DFT results

When Mg8Sn2Se5STe4 (No. 6) is calculated with WC (remark: doubtful: it includes the strain energy of another functional's geometry), the energy of mixing from Mg4SnS3Te2 and Mg4SnSe3Te2 in the R3m structure is 1.199 meV/atom.